First-principles data

ZnHgTe₂ (P4̄m2) by PBEsol -> lattice constant a 4.437 Å, lattice constant c 6.319 Å, density 6.958 g/cm³, mean distance to the nearest neighbour 2.687 Å, mean distance from Zn to its 4 nearest neighbours 2.647 Å
Li₃NaGe₈N₁₂ (Cm) by PBEsol -> energy of mixing from LiGe2N3 and NaGe2N3 in the Cmc21 structure 10.84 meV/atom
delafossite copper gallium oxide(112̄0) slab, 7.4 Å thin film by r2SCAN+D4 -> electron affinity 3.74 eV
Ga₃AlAsP₃ (R3m) by r2SCAN+D3(BJ) -> energy of mixing from AlGa3P4 and AlGa3As4 in the P-43m structure 5.264 meV/atom